| formula | symmetry | functional | remark | energy of mixing ΔE_mix (reference states: Cu₂HgSnTe₄ and Ag₂HgSnTe₄, both in space group I-42m) [meV atom⁻¹] |
|---|---|---|---|---|
| CuAg₃Hg₂Sn₂Te₈ | C2 | HSE06 hybrid DFT | doubtful: it includes the strain energy of another functional's geometry | 1.942 |